DFT-r2SCAN run on α-zirconium(101̄1) [P6₃/mmc, hexagonal], 9.9 Å film (remark: doubtful: it includes the strain energy of another functional's geometry) finished: surface energy = 1.72 J/m2; vs lab value: Zr (α (hcp), P63/mmc): mean surface energy 1.9 J/m²
DFT-PBEsol run on tetragonal WGeSi(100) [I4mm, tetragonal], 8.1 Å film finished: surface energy = 2.55 J/m2
MACE-MPA-0 (machine-learned potential) run on Cs3OCl [Pnma], (010) surface, 6.7 Å film finished: surface energy = 0.15 J/m2
DFT-PBE run on hexagonal TaPbSe₂(112̄0) [P6̄m2, hexagonal], 8.5 Å film (remark: doubtful: it includes the strain energy of another functional's geometry) finished: surface energy = 0.87 J/m2
DFT-PBEsol run on TiCu [P-6m2], (11-20) surface, 8.1 Å film (remark: doubtful: it includes the strain energy of another functional's geometry) finished: surface energy = 1.71 J/m2
revPBE run on t-zirconium oxide(100), 9.0 Å film finished: surface energy = 1.26 J/m2; vs lab value: ZrO2 (tetragonal, P42/nmc): mean surface energy 0.9 J/m² (nanostructure, surface enthalpy, nanocrystalline samples, area from XRD crystallite size, oxide melt solution calorimetry)
DFT-PBE run on trigonal Te [P3121], (0001) surface, 6.0 Å film (remark: doubtful: it includes the strain energy of another functional's geometry) finished: surface energy = 0.11 J/m2
PET-MAD-S 1.6 (machine-learned potential) run on trigonal silicon dicarbide (SiC₂) [P3̄m1, trigonal], (112̄0) surface plane, 8.7 Å film finished: surface energy = 1.80 J/m2
DFT-PBE run on rhombohedral In₄GaP₃Sb₂(112̄0) [R3m, rhombohedral], 6.4 Å film (remark: doubtful: it includes the strain energy of another functional's geometry) finished: surface energy = 0.41 J/m2
PET-OMat-S (machine-learned potential) run on cotunnite-type calcium dihydride(010), 7.1 Å film finished: surface energy = 0.64 J/m2
DFT (LDA) run on NiAs-type SnCu [P63/mmc], (10-10) surface, 10.6 Å film finished: surface energy = 1.07 J/m2
DFT-PBEsol run on monoclinic OsCoSb₄(110) [P2/m, monoclinic], 11.3 Å film (remark: doubtful: it includes the strain energy of another functional's geometry) finished: surface energy = 1.15 J/m2